DFT results

formula; symmetry; system; functional; result
Hf; P6₃/mmc, hexagonal; interstitial H at the I2 stacking fault on (0001); r2SCAN; "distance from H to its nearest atom (on the lowest site in the fault) 1.995 Å; distance from H to its nearest atom (far from the fault) 1.986 Å; relaxation volume (far from the fault) 3.2 Å³"
InP; F-43m; interstitial H at the In core of the 90° Shockley partial, Burgers vector 1/6⟨112⟩, line along ⟨110⟩, glide plane (111), core structure: glide set, with the double-period reconstruction, one defect per 16.7 Å of line; r2SCAN; "distance from H to its nearest atom (at the core, charge +1) 1.81 Å; Löwdin charge of H (at the core, charge +1) -0.16 e; distance of its best site from the core's centre (charge +1) 2.2 Å; excess Voronoi volume of its best site in the clean core (charge +1) 1.1 %"